In the lab, SiC (P63mc) shows a formation enthalpy of -65.2 kJ/mol (6H, 298 K). RPBE predicts that 6H-silicon carbide (remark: doubtful: it includes the strain energy of another functional's geometry) has an E_f of -0.23 eV atom⁻¹.
SevenNet-l3i5 (machine-learned potential) gives CdInAlO4 (R3m) an E_f of -1.88 eV atom⁻¹.
r2SCAN meta-GGA gives ZrV4N5 (I4/mmm) (remark: doubtful: it includes the strain energy of another functional's geometry) an E_f of -1.25 eV atom⁻¹.
DFT (PBE) gives BaSrHfZrO6 (P42/mmc) (remark: doubtful: it includes the strain energy of another functional's geometry) an E_f of -3.32 eV atom⁻¹.
DFT (PBE) predicts that Hf2ZrBC2 (P3m1) has an E_f of -0.81 eV atom⁻¹.
DFT (PBE) predicts that K2AgAlCl6 (Fm-3m) has an E_f of -1.52 eV atom⁻¹.
DFT (PBE) gives Co7Zn5C3 (Pmma) an E_f of 0.06 eV atom⁻¹.
DFT (PBE) predicts that Hg3Ni2Sb3 (Pn-3m) has an E_f of 0.38 eV atom⁻¹.
DFT (PBEsol) predicts that HfGe2TiO8 (Pmm2) has an E_f of -2.40 eV atom⁻¹.
r2SCAN meta-GGA predicts that ordered Ta0.5Nb0.5P (Pmm2) (Pmm2 order with 25% unlike pairs) has an E_f of -1.06 eV atom⁻¹.
DFT-LDA predicts that Cs2AgCrCl6 (P-3m1) has an E_f of -1.61 eV atom⁻¹.
DFT (PBE) predicts that Ti4W2CN (P-3m1) has an E_f of -0.60 eV atom⁻¹.
PBE+U predicts that GdRe4P12 (Im-3) has an E_f of -0.32 eV atom⁻¹.
PET-OMAD-S (machine-learned potential) predicts that Cd3MgTe2Se2 (Pm) has an E_f of -0.58 eV atom⁻¹.
DFT (PBE) predicts that NbAsI (P-6m2) (remark: doubtful: it includes the strain energy of another functional's geometry) has an E_f of -0.14 eV atom⁻¹.
r2SCAN meta-GGA gives Ca6BiSbN2 (Fm-3m) an E_f of -1.26 eV atom⁻¹.
DFT-LDA gives Sc4YN5 (R-3m) an E_f of -2.24 eV atom⁻¹.
DFT (PBEsol) gives CuCdS2 (C2/m) an E_f of -0.28 eV atom⁻¹.
r2SCAN meta-GGA gives NaBiTeSe (P3m1) (P3m1 order with 50% unlike pairs) (remark: doubtful: it includes the strain energy of another functional's geometry) an E_f of -0.55 eV atom⁻¹.
MS2 predicts that MgCdZn2O4 (Amm2) (remark: doubtful: it includes the strain energy of another functional's geometry) has an E_f of -1.63 eV atom⁻¹.
As measured, RuSi (phase not stated) has a formation enthalpy of -67 kJ/mol, or -0.347 eV/atom (298 K). DFT-LDA gives CsCl-type ruthenium monosilicide an E_f of -0.70 eV atom⁻¹.
PET-OMat-S (machine-learned potential) gives Sc2AlGaN4 (Pmmm) an E_f of -1.18 eV atom⁻¹.
DFT (PBE) predicts that ordered Ga0.5Al0.5Sb (Cm) has an E_f of 0.05 eV atom⁻¹.
SevenNet-0 (machine-learned potential) gives InGa2AlSe6 (Cm) (remark: doubtful: it relaxed to a cell whose proportions differ from the given one's by over 8%) an E_f of -0.59 eV atom⁻¹.
optB88-vdW predicts that WMoTeSe3 (P1) (remark: doubtful: it includes the strain energy of another functional's geometry) has an E_f of -0.43 eV atom⁻¹.
MACE-MPA-0 (machine-learned potential) predicts that InGaPI (P4mm) (remark: doubtful: it includes the strain energy of another functional's geometry) has an E_f of 0.00 eV atom⁻¹.
r2SCAN meta-GGA gives HfSiCSn (R3m) (remark: doubtful: it includes the strain energy of another functional's geometry) an E_f of 0.24 eV atom⁻¹.
Measurements on TiC (Fm-3m) find a formation enthalpy of -179.6 kJ/mol, or -0.9307 eV/atom (B1, 298 K). DFT (PBEsol) gives B1 titanium carbide an E_f of -0.90 eV atom⁻¹.
DFT-LDA gives HfCrAlC (P63mc) (remark: doubtful: it includes the strain energy of another functional's geometry) an E_f of -0.39 eV atom⁻¹.
DFT (PBEsol) predicts that Sr2MnCoO6 (P4/mmm) has an E_f of -2.09 eV atom⁻¹.
DFT (PBEsol) predicts that Sn5C3 (P-43m) has an E_f of 0.95 eV atom⁻¹.
PBE+D3(BJ) gives B2NP (P3m1) an E_f of 0.00 eV atom⁻¹.